Calculated properties

Mn1 S5 Sr2 Y1 (Cmc2_1), 300 K by DFT (r2SCAN) => phononic part of the thermal conductivity for heat flow along the crystallographic a axis 2.6 W/(m K), κ_L,b 0.71 W/(m K), κ_ph ∥ c 0.96 W/(m K)
Pd2Sn (Pnma) by DFT (r2SCAN) => mean on-site force constant Φ_ii of Pd 94 N/m, mean on-site force constant Φ_ii of Sn 143 N/m
rutile-type chromium dioxide by r2SCAN+U => calculated energy gap 0.00 eV
orthorhombic calcium metagermanate perovskite, valence-band holes by r2SCAN+SOC => 900 K Seebeck coefficient when doped to 1e+18 carriers per cubic centimeter 836 μV K⁻¹, 900 K Seebeck coefficient when doped to 1e+19 carriers per cubic centimeter 638 μV K⁻¹, 900 K Seebeck coefficient when doped to 1e+20 carriers per cubic centimeter 440 μV K⁻¹, 900 K Seebeck coefficient when doped to 1e+21 carriers per cubic centimeter 247 μV K⁻¹
Ge1 S1 Se1 (P2_1/c), electrons as charge carriers by r2SCAN+SOC => 900 K Seebeck coefficient when doped to 1e+18 carriers per cubic centimeter -656 μV K⁻¹, 900 K Seebeck coefficient when doped to 1e+19 carriers per cubic centimeter -458 μV K⁻¹, 900 K Seebeck coefficient when doped to 1e+20 carriers per cubic centimeter -265 μV K⁻¹, 900 K Seebeck coefficient when doped to 1e+21 carriers per cubic centimeter -104 μV K⁻¹
Ca1 O4 Pd3 (Pm-3n) by DFT (r2SCAN) => first-neighbor distance r(Pd–O) 2.04 Å, first-neighbor distance r(Ca–O) 2.49 Å
PdP2O6 (Pmna), at 600 K by DFT (r2SCAN) => phonon frequency below which 50% of the heat is carried for a grain size of 100 nm 90 1/cm, phonon frequency below which 90% of the heat is carried for a grain size of 100 nm 321 1/cm
Br1 H3 Li4 O3 (P2_1/m) by hybrid DFT (HSE06) => ion-clamped dielectric constant 2.29, refractive index 1.51, birefringence 0.011, reflectivity below the band gap 0.042, clamped-ion polarisability 9.45 Å³ per formula unit
nitric acid monohydrate (Pna2_1) by r2SCAN+rVV10 => specific heat capacity at constant volume c_V (T = 298 K) 1.11 J/g·K
La5 O12 Ti2 (C2/m) by DFT (r2SCAN) => formation energy per atom -3.52 eV per atom
hexagonal hafnium diboride by PBEsol+SOC => unscreened plasma energy ħω_pl 4.5 eV, Fermi velocity v_F (rms) 0.93 ×10⁶ m/s, spin-summed density of states at the Fermi energy 0.09 per eV per atom, λ_e-ph 0.12, electron–phonon transport coupling constant λ_tr 0.13, phonon energy at 50% of the integrated transport EPC strength λ_tr 26 meV
Pu2C3-type lanthanum sesquicarbide by DFT (r2SCAN) => formation energy per atom -0.30 eV per atom